Calculated properties

According to rVV10, Cs2SnBr3ClI2 (Fmm2, orthorhombic) (remark: doubtful: it includes the strain energy of another functional's geometry) has an energy of mixing from Cs2SnBr4I2 and Cs2SnCl4I2 in the I4/mmm structure of 2.921 meV/atom.